First-principles data

amorphous Si71K29 oxide by r2SCAN+rVV10 (remark: a learned potential made the glass) → high-frequency dielectric constant ε∞ 2.17, εs 5.59
a-In0.48Sn0.45Ga0.07O1.725 by r2SCAN+rVV10 (remark: a learned potential made the glass) → high-frequency dielectric constant ε∞ 4.37, εs 14.8